{"formula": "Hg3Zn3SeTe5", "sg": "P3m1", "case": "at 1.5 GPa", "xc": "r²SCAN", "minimum optical phonon frequency ω_min at the Γ point (imaginary modes negative) [cm-1]": 10.92}
{"formula": "MgSrCu2", "sg": "P63/mmc", "xc": "r²SCAN", "computed bandgap [eV]": 0.00}
{"formula": "Al2BNP2", "sg": "Cm", "xc": "r²SCAN", "remark": "doubtful", "m_e* [mₑ]": 0.32}
{"formula": "Sr4Ti3O10", "sg": "I4/mmm", "case": "+1% biaxial strain in the (001) plane", "xc": "HSE06", "computed lowest direct band-gap energy E_dir [eV]": 3.637}
{"formula": "BaSrCu3O5", "sg": "Amm2", "xc": "PBEsol", "density of states within about 0.2 eV of the Fermi energy [states/eV per atom]": 0.328}
{"formula": "BaTiMnSb2O", "sg": "Pmmm", "xc": "BEEF-vdW", "density of states within about 0.2 eV of the Fermi energy [states/eV per atom]": 0.478, "spin polarization near E_F [%]": 7.82, "max. atomic spin moment m_s [Bohr magnetons]": 3.494}
{"formula": "MnGa4", "sg": "Im-3m", "xc": "OFR2", "magnetization M [μB/atom]": 0.00}
{"formula": "Ge2Si", "sg": "Imma", "xc": "PBEsol", "ΔH_f [eV/atom]": 0.01}
{"formula": "SrPdF6", "sg": "Fm-3m", "xc": "r2SCAN+D3(BJ)", "minimum optical phonon frequency ω_min at the Γ point (imaginary modes negative) [cm-1]": -45.96, "average high-frequency dielectric constant": 2.175, "mean long-wavelength refractive index": 1.475, "birefringence (n_e − n_o)": 0.000}
{"formula": "La2Co2NiPtAs4", "sg": "C222", "xc": "PBEsol", "density of states within about 0.4 eV of the Fermi energy [states/eV per atom]": 0.751, "spin polarization near E_F [%]": -23.68, "modulus of rigidity (Hill average) [GPa]": 38.82, "modulus of elasticity (Hill average) [GPa]": 103.7, "ω_max(Γ) of the simulation cell [cm-1]": 259.0, "max. atomic spin moment m_s [Bohr magnetons]": 0.894}
{"formula": "MoRu", "sg": "P-6m2", "xc": "r²SCAN", "cell length a [Å]": 2.752, "c [Å]": 4.428, "density ρ [g cm⁻³]": 11.26, "⟨d_NN⟩ [Å]": 2.725}
{"formula": "TaW2Mo", "sg": "Immm", "case": "at 8 GPa", "xc": "r2SCAN+D3(BJ)-ATM+SOC", "computed bandgap [eV]": 0.00}
{"formula": "BiLuO3", "sg": "R3c", "xc": "PET-MAD-S 1.6 (machine-learned potential)", "atomic volume [Å^3/atom]": 15.0}
{"formula": "SrYIr4", "sg": "F-43m", "xc": "PET-OMat-S (machine-learned potential)", "atomic volume [Å^3/atom]": 18.7}
{"formula": "Hf2ZrS6", "sg": "Cm", "xc": "PET-OMAD-S (machine-learned potential)", "atomic volume [Å^3/atom]": 21.8}
{"formula": "Hf2TiS3Se3", "sg": "R3", "xc": "r2SCAN+rVV10", "computed lowest direct band-gap energy E_dir [eV]": 0.965}